Computed values

compound, symmetry, case, functional, remark, result
Cu, "Fm-3m, No. 225", "atomic Si_ads on the (100) face, surface: vicinal (9 -1 1) (no reconstruction), step-edge direction: [011], terrace width: 11.4 Å, coverage: 1 Si per 7.6 Å of step", PBEsol, the same calculation in r2SCAN+rVV10 missed its lab check, "energy gain on moving from the preferred terrace site to the preferred step site (positive if more stable at the step) 0.38 eV; ΔE_step per unit step length (Si, terrace → step) -50 meV/Å; log10 of the step-to-terrace site occupancy ratio (most stable site of each, dilute Boltzmann estimate at 25 °C) 6.4; log10 of the step-to-terrace site occupancy ratio (most stable site of each, dilute Boltzmann estimate at 200 °C) 4.0; log10 of the step-to-terrace site occupancy ratio (most stable site of each, dilute Boltzmann estimate at 400 °C) 2.8"
W, "Im-3m, No. 229", "atomic F_ads on the (110) face, surface: vicinal (5 4 -1) (no reconstruction), step-edge direction: [1-11], terrace width: 11.6 Å, coverage: 1 F per 8.2 Å of step", PBEsol, the same calculation in r2SCAN+rVV10 missed its lab check, "energy gain on moving from the preferred terrace site to the preferred step site (positive if more stable at the step) 0.88 eV; ΔE_step per unit step length (F, terrace → step) -107 meV/Å; log10 of the step-to-terrace site occupancy ratio (most stable site of each, dilute Boltzmann estimate at 25 °C) 14.9; log10 of the step-to-terrace site occupancy ratio (most stable site of each, dilute Boltzmann estimate at 200 °C) 9.4; log10 of the step-to-terrace site occupancy ratio (most stable site of each, dilute Boltzmann estimate at 400 °C) 6.6"
Ir, "Fm-3m, No. 225", "atomic O_ads on the (111) face, unreconstructed stepped (332) surface with 12.5 Å wide terraces separated by close-packed, {111}-microfaceted B steps, one O every 8.1 Å along the step direction", r2SCAN+rVV10 on rescaled PBEsol geometries, this method missed its lab check, "energy gain on moving from the preferred terrace site to the preferred step site (positive if more stable at the step) 0.65 eV; ΔE_step per unit step length (O, terrace → step) -80 meV/Å; log10 of the step-to-terrace site occupancy ratio (most stable site of each, dilute Boltzmann estimate at 25 °C) 11.0; log10 of the step-to-terrace site occupancy ratio (most stable site of each, dilute Boltzmann estimate at 200 °C) 6.9; log10 of the step-to-terrace site occupancy ratio (most stable site of each, dilute Boltzmann estimate at 400 °C) 4.9"
Rh, "Fm-3m, No. 225", "manganese impurity atom on the (111) facet, unreconstructed stepped (332) surface with 12.3 Å wide terraces separated by close-packed, {111}-microfaceted B steps, one Mn every 8.0 Å along the step direction", LDA on rescaled PBEsol geometries, "the same calculation in r2SCAN+rVV10 missed its lab check; a single point with large forces left, so relaxing it would change the energy", "energy gain on moving from the preferred terrace site to the preferred step site (positive if more stable at the step) 0.18 eV; ΔE_step per unit step length (Mn, terrace → step) -22 meV/Å; log10 of the step-to-terrace site occupancy ratio (most stable site of each, dilute Boltzmann estimate at 25 °C) 3.0; log10 of the step-to-terrace site occupancy ratio (most stable site of each, dilute Boltzmann estimate at 200 °C) 1.9; log10 of the step-to-terrace site occupancy ratio (most stable site of each, dilute Boltzmann estimate at 400 °C) 1.3"
Co, "Fm-3m, No. 225", "atomic N_ads on the (111) face, unreconstructed stepped (332) surface with 11.3 Å wide terraces separated by close-packed, {111}-microfaceted B steps, one N every 7.3 Å along the step direction", RPBE on rescaled PBEsol geometries, the same calculation in r2SCAN+rVV10 missed its lab check; the binding is too near zero to tell its sign, "energy gain on moving from the preferred terrace site to the preferred step site (positive if more stable at the step) 0.00 eV; ΔE_step per unit step length (N, terrace → step) 0.0 meV/Å; log10 of the step-to-terrace site occupancy ratio (most stable site of each, dilute Boltzmann estimate at 25 °C) -0.1; log10 of the step-to-terrace site occupancy ratio (most stable site of each, dilute Boltzmann estimate at 200 °C) 0.0; log10 of the step-to-terrace site occupancy ratio (most stable site of each, dilute Boltzmann estimate at 400 °C) 0.0"